First-principles data

A 2D sheet of ordered HfSe0.5Te1.5 (#6) (2 ML) was studied in r2SCAN+D3(BJ), where its cleavage energy equals 0.35 J/m^2.
Co4NiIn5 (P4/mmm) was studied in r2SCAN meta-GGA, where its net spin moment equals 0.34 μ_B/atom.
Ir4Mo11La (#71) (close dopant pair) was studied in MACE-MPA-0 (machine-learned potential) (remark: doubtful: the cell's symmetry or starting geometry may have kept it from a lower structure), where its pair interaction energy E_int (negative values indicate attraction) equals -0.596 eV.
Within GAM, CoRh2Ti (#12) is found to have a computed band-gap energy of 0.00 eV.
Within r2SCAN meta-GGA, AlZnAu2La(100) surface (#119) (slab thickness = 8.4 Å) is found to have an E_surf of 1.18 J/m^2.
Within DFT-LDA, Ag2Au4Ca(101) surface (#139) (slab thickness = 8.5 Å) is found to have a vacuum work function of 4.97 eV.
A (110) film of TiFe2Rh (about 8 Å thick, with Os for the outermost Fe) was studied in r2SCAN meta-GGA, where its computed band-gap energy equals 0.00 eV.
Within HSE06 hybrid DFT, Ag5Sc4Mg(101) surface (#123) (slab thickness = 9.8 Å) is found to have a computed band-gap energy of 0.00 eV.
The (100) surface of Ag2SiSe3 (Cmc21) (12.0 Å film) was studied in r2SCAN meta-GGA, where its CBM depth below vacuum equals 4.08 eV.
Ag4Mg7Ca3 (#12) was studied in r2SCAN+rVV10, where its N(E) within ~0.4 eV of EF equals 0.495 states/eV per atom.
The neutral Se vacancy (V_Se) (site 1 of 4) in Mo2WNbSe8 (#44) (24-atom supercell) was studied in r2SCAN+rVV10 (remark: doubtful: the average over energy may be far from the value at the Fermi level itself, and can even change the other way), where its N(E) within ~0.4 eV of EF equals 0.145 states/eV per atom.
Within HISS, a slab model of the (110) surface of Pt2TaMg (~12 Å thick, outermost Mg replaced by In) (remark: doubtful) is found to have a N(E) within ~0.2 eV of EF of 0.369 states/eV per atom.
Neutral antisite Si on the Al sublattice (Si_Al) in a sheet of AlPSiS (48-atom supercell) was studied in WC, where its computed maximum bandgap in the neighbourhood of the Fermi energy equals 1.684 eV and its computed energy gap between occupied and unoccupied states equals 0.000 eV.
A neutral O vacancy (site 1 of 3) in Ba3Fe3Si2TaO14 (P321) (46-atom cell, from the pure elements) was studied in HSE06 hybrid DFT (remark: not the ground state), where its E_form equals 5.59 eV.
NiNbSi (#62) was studied in r2SCAN meta-GGA, where its Debye temperature ΘD from the average sound velocity equals 527.1 K.
CuPt4Nb5(110) surface (#123) (slab thickness = 5.9 Å) was studied in SG4, where its vacuum work function equals 4.25 eV.
Within HSEsol, CrMnO2F2 (Cmmm) is found to have a net spin moment of 1.17 μ_B/atom.
Mg2SrP2(11-20) surface (#164) (slab thickness = 6.4 Å) was studied in mBEEF (remark: doubtful: it includes the strain energy of another functional's geometry), where its E_surf equals 0.96 J/m^2.
Within r2SCAN+D3(BJ), the neutral Ca vacancy (V_Ca) in LaCa2N2 (#166) (35-atom supercell) is found to have a N(E) within ~0.4 eV of EF of 0.172 states/eV per atom.
Within r2SCAN+rVV10, substitutional Co on the Ta site (Co_Ta) (site 1 of 2) in TaBiO4 (#2) (site fraction 1/4) is found to have a cell spin magnetic moment of 2 μ_B and a maximum site-projected spin moment of 0.969 μ_B.
Within DFT (PBEsol), the (10-10) surface of Ca2YGa6 (P6/mmm) (12.7 Å film) is found to have an E_surf of 1.04 J/m^2.
Within HSE06 hybrid DFT, Ni2FeMn(11-20) surface (#160) (slab thickness = 7.3 Å) (remark: doubtful: the result may owe much to the strain of another method's geometry) is found to have a N(E) within ~0.2 eV of EF of 0.228 states/eV per atom, a spin polarization near EF of 19.61 % and a maximum site-projected spin moment of 4.055 μ_B.
Ag2SiAs2(110) surface (#122) (slab thickness = 9.6 Å) was studied in sX-LDA, where its VBM depth below vacuum equals 5.52 eV.
Within HISS, In5MgSe8 (#119) is found to have a N(E) within ~0.4 eV of EF of 0.189 states/eV per atom.
AlGaAu2Ca(100) surface (#119) (slab thickness = 8.3 Å) was studied in HSE06 hybrid DFT, where its N(E) within ~0.2 eV of EF equals 0.454 states/eV per atom.
Within r2SCAN meta-GGA, Al2TeSe4 (#87) is found to have a computed smallest valence-to-conduction band gap at the same k-point of 2.080 eV.
V substituting for Zr (12-fold site) in Zr5Te4 (I4/m) (1 in 15) was studied in HSE03, where its N(E) within ~0.4 eV of EF equals 0.515 states/eV per atom.
BiSnAs3S7 (#8) was studied in PET-MAD-S 1.6 (machine-learned potential), where its volume equals 24.4 A^3/atom.
Substitutional As on the O site (As_O) (site 3 of 4) in Bi2SrO4 (#12) (site fraction 1/16) was studied in r2SCAN+D3(BJ), where its substitutional energy equals 4.85 eV.
Within r2SCAN+SOC, the (100) surface of HfGaAl (P4/nmm) (9.6 Å film) is found to have a N(E) within ~0.2 eV of EF of 0.548 states/eV per atom.
A slab model of the (100) surface of CuCaP2 (≈10-Å-thick layer with the outermost Ca substituted by Sr, indices in the ordered crystal's lattice basis) was studied in DFT (PBEsol), where its vacuum work function equals 3.71 eV.
Within r2SCAN+rVV10, Ru substituting for Hf in cotunnite HfO2 (Pnma) (1 in 8) (remark: doubtful: differences from other cells or methods may come from unequal k-meshes, smearings or other settings) is found to have a maximum site-projected spin moment of 1.289 μ_B.